DFT results

HSE06 predicts that Na2Cu2Si4O11 [P-1] has a theoretical smallest valence-to-conduction band separation at the same k-point of 4.65 eV.
r²SCAN gives ordered Cs1.5K0.5HgF4 [P-3m1] an energy separation ΔE to the next valence band of 0.00 eV.